At the HSE level, UAs2 (space group Pnma) (+3.6% biaxial strain in the (100) plane, other dimensions held) shows a net moment of 0.67 μB per atom.
According to PBEsol+SOC, Fe3Ni5 intermetallic (space group P4/mmm, No. 123) has a net moment of 1.35 μB per atom.
At the r²SCAN level, RhCo3Ni2 (space group Amm2) shows a net moment of 1.35 μB per atom.
At the GGA-PBEsol level, Ca2MnO3 (calcium manganese oxide) (space group Immm, No. 71) (uniaxial strain ∥ [010]: +3.6%, transverse dimensions constant) shows a net moment of 0.00 μB per atom.